Calculated properties

crystal & space group & system & theory & remark & effective mass of electrons [m₀] & lab value \\
\hline
19H-SiC & P3m1 & +1% equibiaxial strain in (10$\bar{1}$0), other strain components zero & GFN1-xTB (tight binding) & doubtful & 0.62 & unstrained SiC (α, wurtzite, P63mc): electron mass = 0.6 m_e \\
YAlO$_3$ & R32 & at the lattice parameters of ScAlO$_3$ & DFT (PBE) & doubtful & 1.33 & - \\
MgLaLuO4 & I4mm & at 6 GPa & MS2 & - & 0.52 & - \\
Ga$_3$AlB$_2$N$_6$ & Amm2 & under 1 GPa & rev-vdW-DF2 & - & 0.34 & - \\
CdZnS2 & P-4m2 & +2% uniaxial strain along [110] & DFT (PBEsol) & - & 0.15 & - \\
TiSi$_4$C$_5$ & I$\bar{4}$m2 & - & DFT (r2SCAN) & doubtful & 1.66 & - \\
In$_2$GaAlP$_4$ & Cm & - & DFT (r2SCAN) & - & 0.15 & - \\
HgZnS$_2$ & P3m1 & - & TASK & - & 0.17 & - \\
Pb2SnTiO6 & R3m & - & DFT (r2SCAN) & - & 1.02 & - \\
LaTeCl & P4/nmm & ε_[110] = -2.4%, uniaxial & SCAN & - & 0.42 & - \\
MnPSe3 & R-3 & - & DFT-LDA & - & 1.55 & - \\
CdZnSe$_2$ & P6$_3$mc & +3% equibiaxial strain in (0001), other strain components zero & vdW-DF-C09 & - & 0.07 & - \\
Ge$_2$SSe & Pmn2$_1$ & - & DFT (PBE) & - & 0.28 & - \\
BaSnCl4 & R-3m & - & rev-vdW-DF2 & - & 0.75 & - \\
Zn$_2$SnSiO$_6$ & R3 & - & DFT (PBE) & - & 0.24 & - \\
KLiTaNbO$_6$ & R3 & - & DFT-LDA & - & 1.27 & - \\
LaBiAl$_2$O$_6$ & P4$_2$/mcm & - & DFT (r2SCAN) & - & 0.48 & - \\
Ga6P3As2Sb & P1 & - & DFT (PBEsol) & doubtful: it relaxed to a cell whose proportions differ from the given one's by over 8% & 0.06 & - \\
Sc$_5$GaN$_6$ & C2/m & at the lattice parameters of Sc$_5$InN$_6$ & DFT (PBEsol) & doubtful: the gap is so narrow that the bands may be inverted & 0.23 & - \\
Ga5AlAs6 & P3m1 & - & PW91 & - & 0.04 & - \\
GaAl$_2$N$_3$ & C222 & - & LAK & - & 0.31 & - \\
Zr$_3$Si$_3$N$_8$ & R3 & -1.5% biaxial strain parallel to (0001) & TPSS & - & 1.17 & - \\
KScZr2O6 & Amm2 & on the lattice of KScTi2O6 & DFT (r2SCAN) & doubtful & 1.68 & - \\
KLaSn$_2$O$_6$ & P4/mmm & - & r2SCAN+rVV10 & - & 0.23 & - \\